Crystal  Symmetry  System  Method  Remark  Result
TaNbS2Te2  P-6m2  biaxially strained by +1.5% in the (0001) plane  LDA  -  electronic DOS in a window of about ±0.2 eV centered on the Fermi energy 0.837 states/eV per atom
CoAu2In3  P3m1  -  PBEsol  doubtful  electronic DOS in a window of about ±0.2 eV centered on the Fermi energy 0.692 states/eV per atom
Ca2CoAg  P4/mmm  biaxially strained by -2% in the (001) plane  revPBE  doubtful  electronic DOS in a window of about ±0.2 eV centered on the Fermi energy 1.137 states/eV per atom; spin polarization near the Fermi level -68.90 %; E_strain 3.034 meV/atom; average of the two in-plane principal stresses (tension taken as positive) -1.118 GPa
MoReSe4  P-6m2  -  vdW-DF  -  electronic DOS in a window of about ±0.2 eV centered on the Fermi energy 0.640 states/eV per atom
SnSTe  -  sheet  PW91+SOC  -  electronic DOS in a window of about ±0.2 eV centered on the Fermi energy 0.678 states/eV per atom
monoclinic trinickel tetraselenide  -  biaxially strained by +4.5% in the (010) plane  LAK  -  electronic DOS in a window of about ±0.2 eV centered on the Fermi energy 0.637 states/eV per atom
NbS2  -  sheet, +1.5% biaxial strain in its plane  r2SCAN  -  electronic DOS in a window of about ±0.2 eV centered on the Fermi energy 0.944 states/eV per atom; E_strain 6.869 meV/atom; average in-plane stress σ2D (+ tensile, − compressive) 2.163 N/m
RhCu2Al6  C2/m  pressurized to 15 GPa  PBEsol  doubtful  electronic DOS in a window of about ±0.2 eV centered on the Fermi energy 0.264 states/eV per atom
Ti2NbCN2  Imm2  on the lattice of Zr2NbCN2  PBEsol  -  electronic DOS in a window of about ±0.2 eV centered on the Fermi energy 0.435 states/eV per atom
KCuMoN2  P-4m2  -1.5% axial strain in the [100] direction  vdW-DF2  -  electronic DOS in a window of about ±0.2 eV centered on the Fermi energy 0.643 states/eV per atom; E_strain 1.264 meV/atom; longitudinal stress in uniaxial tension (+) or compression (−) -1.619 GPa
HfWTi2Si4  Pm  (001)-plane biaxial strain: +3%, cell clamped out of plane  LDA  -  electronic DOS in a window of about ±0.2 eV centered on the Fermi energy 0.630 states/eV per atom
Ba2CuTeO6  I4/mmm  biaxially strained by +3% in the (110) plane  PBEsol  doubtful  electronic DOS in a window of about ±0.2 eV centered on the Fermi energy 0.226 states/eV per atom; spin polarization near the Fermi level -32.06 %
MgSnBi2  R3m  -  LDA+SOC  doubtful  electronic DOS in a window of about ±0.2 eV centered on the Fermi energy 0.200 states/eV per atom
Cs2AgPBr6  P4/mmm  -  WC  -  electronic DOS in a window of about ±0.2 eV centered on the Fermi energy 0.152 states/eV per atom
ZrNbGe2  Immm  -  PBEsol  -  electronic DOS in a window of about ±0.2 eV centered on the Fermi energy 0.459 states/eV per atom; mean Fermi speed 5.716 10⁵ m/s
Pt2NiPdGe2Si2  Pm  +4.5% shear deformation between [100] and [001]  PBEsol  -  electronic DOS in a window of about ±0.2 eV centered on the Fermi energy 0.296 states/eV per atom; E_strain 9.490 meV/atom; stress in shear 4.557 GPa
rhodium monosilicide  P2_1/c  -1.2% axial strain in the [001] direction  PBEsol  doubtful: the average over energy may be far from the value at the Fermi level itself, and can even change the other way  electronic DOS in a window of about ±0.2 eV centered on the Fermi energy 0.084 states/eV per atom
Ti4CoAlN2  P-6m2  -  SCAN  -  electronic DOS in a window of about ±0.2 eV centered on the Fermi energy 0.745 states/eV per atom
CuIn4  C2/m  at 1.5 GPa  RPBE  -  electronic DOS in a window of about ±0.2 eV centered on the Fermi energy 0.428 states/eV per atom
PdPt2  P63/mmc  on the lattice of PdNi2  PBEsol  -  electronic DOS in a window of about ±0.2 eV centered on the Fermi energy 1.376 states/eV per atom
delafossite PtCoO2  -  -  SCAN  doubtful  electronic DOS in a window of about ±0.2 eV centered on the Fermi energy 0.135 states/eV per atom
MoReS4  R3m  -  LDA  doubtful: the average over energy may be far from the value at the Fermi level itself, and can even change the other way  electronic DOS in a window of about ±0.2 eV centered on the Fermi energy 0.674 states/eV per atom
Sr2TiRuO6  P4/mmm  at 1.5 GPa  PBEsol  -  electronic DOS in a window of about ±0.2 eV centered on the Fermi energy 0.359 states/eV per atom; spin polarization near the Fermi level 15.60 %; largest local magnetic moment (spin contribution) 0.346 Bohr magnetons
L12 Pt3Sn  -  -  r2SCAN  -  electronic DOS in a window of about ±0.2 eV centered on the Fermi energy 0.288 states/eV per atom; mean Fermi speed 3.185 10⁵ m/s; modulus of rigidity (Hill average) 66.75 GPa; Hill-averaged Young's modulus 182.1 GPa; C11 298.8 GPa; C12 185.8 GPa